[MoO2(C2H4NO2)(OH)(H2O)] in aqueous solution (octahedral, singlet, ligand bound by 1 O on N and 1 carbonyl O, protonated at amide N; ligand, in any protonation state: acetohydroxamate) was studied in B3LYP-D4/C-PCM with 12 explicit outer waters, where its mean bond length from Mo to the ligand's O on N equals 2.026 Å, its mean bond length from Mo to the ligand's carbonyl O equals 2.242 Å, its mean Mo–oxo bond distance equals 1.726 angstrom, its ⟨r(Mo–OOH)⟩ equals 1.857 angstrom, its average Mo–OH₂ bond length equals 2.318 angstrom and its number of hydrogen bonds donated to outer-sphere water molecules equals 4.